Simulation summary

Crystal & Symmetry & System & Method & Remark & a_iso(²⁷Al) [MHz] & ²⁷Al dipolar hyperfine coupling b (A_∥ = a_iso + 2b) [MHz] \\
\hline
wurtzite AlN & P63mc, no. 186 & Ga-on-Al substitution next to interstitial N, charge +2, spin 1/2, about C1 symmetry, nucleus: Al with 4 N at 1.83 to 1.95 Å, 2.79 Å from the atom with the most spin & r2SCAN on HSE06 geometries & the isotropic part lacks core polarization & 51.7 & 8.57 \\
corundum (Al2O3) & - & Ru interstitial, charge +3, spin 1/2, about C1 symmetry, nucleus: Al with 6 O at 1.85 to 1.99 Å, 3.37 Å from the atom with the most spin, the higher in isotropic coupling's size of 2 such & HSE & the isotropic part lacks core polarization & 8.85 & 1.31 \\